DFT results

CaAgF3 in Cmmm
functional: r²SCAN
ΔE(VB1–VB2): 0.62 eV

AgNO3 in P21212
functional: r²SCAN
ΔE(VB1–VB2): 0.00 eV

LiLuNiSn in F-43m
functional: r²SCAN
ΔE(VB1–VB2): 0.36 eV

RbY2Cu3S5 in Cmcm
functional: r²SCAN
ΔE(VB1–VB2): 0.00 eV

RhNbO4 in P2/c
functional: r²SCAN
ΔE(VB1–VB2): 0.36 eV

SrZrO3 (strontium zirconium trioxide) in Cmcm
functional: r²SCAN
ΔE(VB1–VB2): 0.01 eV

C3H10NI in P21/m
functional: r²SCAN+rVV10
ΔE(VB1–VB2): 0.00 eV

C15H9BrN2O in P-1
functional: r²SCAN+rVV10
ΔE(VB1–VB2): 0.05 eV

RbLiSiF6 in P312
functional: r²SCAN
ΔE(VB1–VB2): 0.00 eV

MgCdS2 in Pmn21
functional: r²SCAN
ΔE(VB1–VB2): 0.02 eV

C12H10N2 in Pc
functional: r²SCAN+rVV10
ΔE(VB1–VB2): 0.00 eV

NaZn4P3 in R-3m
functional: r²SCAN
ΔE(VB1–VB2): 0.00 eV

Zn2SnSe4 in I-4
functional: r²SCAN+rVV10
ΔE(VB1–VB2): 0.00 eV

Na3BeAlSi2O8 in P21212
functional: r²SCAN
ΔE(VB1–VB2): 0.00 eV

perovskite praseodymium orthogallate
functional: r²SCAN
ΔE(VB1–VB2): 0.00 eV

β-lithium metagallate
functional: r²SCAN
ΔE(VB1–VB2): 0.01 eV